Simulation summary

| Crystal | Symmetry | Method | Result |
|---|---|---|---|
| orthorhombic Ba2Au3Bi | Fmmm, no. 69 | r2SCAN | average net Bader charge per Ba atom 1.38 e; average net Bader charge per Au atom -0.72 e; average net Bader charge per Bi atom -0.59 e |
| monoclinic SrV2(PO4)2·2H2O | C2/m, no. 12 | HSE06 | computed smallest valence-to-conduction band separation at the same k-point 4.20 eV |
| monoclinic SrCaMg2Cl8 | P2/m, no. 10 | r2SCAN+rVV10 | Mg–Cl nearest-neighbor distance 2.48 Å; Ca–Cl nearest-neighbor distance 2.69 Å; Sr–Cl nearest-neighbor distance 2.83 Å |
| Ba2SiSe3S | P21/m | r2SCAN+rVV10 | formation enthalpy -1.75 eV atom⁻¹ |
| rhombohedral C3H9In | R-3, no. 148 | r2SCAN+rVV10 | mn* parallel to the (001) plane 0.83 m_0; electron effective mass along c 0.62 m_0 |
| triclinic CaBi2F12 | P-1, no. 2 | r2SCAN with spin–orbit coupling | valence-band spin splitting Δv 0.00 meV; valence-band spin-splitting coefficient α 0.00 eV Å; conduction-band spin splitting 0.00 meV; SOC-induced spin-splitting parameter α (conduction band) 0.00 eV Å |
| hexagonal MgAgAu6 | P-6m2, no. 187 | r2SCAN | modulus of rigidity (G) 24.9 GPa; modulus of elasticity in tension 70.2 GPa; Poisson's coefficient ν 0.41; crystallographic density Dx 15.7 g/cm^3; bulk modulus B 132 GPa; universal elastic anisotropy (AU) 0.24 |
| MgPdIn | I4mm | r2SCAN | atomic volume 18.0 Å³ per atom |
| orthorhombic Zr5Mn | Cmmm, no. 65 | r2SCAN | C_abs/V of a small sphere in water (400–700 nm) 11 μm²/μm³; C_abs/V of a small sphere in water (700–1350 nm) 4.2 μm²/μm³ |
| FrKAu2 | Amm2 | r2SCAN shifted to the HSE06 gap | refractive index n along [100] at λ = 589 nm 2.77; nb(589 nm) 2.88; refractive index for 589 nm light polarised parallel to the c-axis 2.50 |
| monoclinic Sr2In3PaSe6 | C2/m, no. 12 | r2SCAN+rVV10 | average net Bader charge per Sr atom 1.50 e; average net Bader charge per In atom 0.63 e; average net Bader charge per Pa atom 2.11 e; average net Bader charge per Se atom -1.17 e |
| orthorhombic K2LiAlP2 | Ibam, no. 72 | r2SCAN | potassium 3p occupation number per atom 6.0; DOS-weighted average of E − E_VBM over occupied K 3p states -14.52 eV; aluminum 3p occupation number per atom 1.9; phosphorus 3p occupation number per atom 4.5; DOS-weighted average of E − E_VBM over occupied P 3p states -1.63 eV |